Calculated properties

compound  symmetry  theory  remark  density of states within about 0.2 eV of the Fermi energy [states/eV per atom]
ordered W0.625Mo0.375  Im-3m, #229  r²SCAN+rVV10  doubtful  0.442
Cu3AsSe4  P-43m, #215  TPSS  -  0.438